| Compound | Space group | System | Functional | Result |
|---|---|---|---|---|
| CaFe2O4-type BaGd2O4 | - | - | r²SCAN | mass density 7.57 g/cm^3; energy above the convex hull of competing phases -32 meV/atom; cohesive energy 6.54 eV per atom |
| Hg3Zn3Se4S2 | I-42d | - | r2SCAN+rVV10 | mass density 6.71 g/cm^3; energy above the convex hull of competing phases 50 meV/atom; cohesive energy 2.56 eV per atom |
| PtCuSi2 | P21/m, #11 | - | r²SCAN | mass density 9.15 g/cm^3; energy above the convex hull of competing phases 74 meV/atom; cohesive energy 5.02 eV per atom; DOS at the Fermi level 0.25 per eV per atom |
| Mg3Ni5Pt | P6322, #182 | - | r²SCAN | mass density 7.71 g/cm^3; energy above the convex hull of competing phases 32 meV/atom; cohesive energy 4.07 eV per atom; DOS at the Fermi level 0.71 per eV per atom |
| Cs2Rb3Na2Ag8V5O20 | C2 | - | r2SCAN+rVV10 | mass density 5.27 g/cm^3; energy above the convex hull of competing phases 26 meV/atom; cohesive energy 4.62 eV per atom |
| HfTiN2 | P63/mmc, #194 | - | r²SCAN | mass density 10.04 g/cm^3; energy above the convex hull of competing phases 54 meV/atom; cohesive energy 7.06 eV per atom; DOS at the Fermi level 0.26 per eV per atom |
| HgBeTe2 | P-4m2, #115 | - | r2SCAN+rVV10 | mass density 6.88 g/cm^3; energy above the convex hull of competing phases 52 meV/atom; cohesive energy 2.67 eV per atom |
| Pt4Cu8Be36H | P1 | no spin | r²SCAN | mass density 6.16 g/cm^3; cohesive energy 4.16 eV per atom; DOS at the Fermi level 0.126 per eV per atom |
| ThHf2N2 | R-3m, #166 | - | r²SCAN | mass density 12.66 g/cm^3; energy above the convex hull of competing phases 93 meV/atom; cohesive energy 7.09 eV per atom; DOS at the Fermi level 0.61 per eV per atom |
| Tl2Zn5Te6 | P-4m2, #115 | - | r2SCAN+rVV10 | mass density 6.53 g/cm^3; energy above the convex hull of competing phases 33 meV/atom; cohesive energy 2.62 eV per atom |
| ZrSn2O6 | Pbcn | - | r²SCAN | mass density 6.47 g/cm^3; energy above the convex hull of competing phases 30 meV/atom; cohesive energy 5.68 eV per atom |
| Cu2CdSiTeSe3 | Cm, #8 | - | r²SCAN | mass density 5.53 g/cm^3; energy above the convex hull of competing phases 21 meV/atom; cohesive energy 3.32 eV per atom |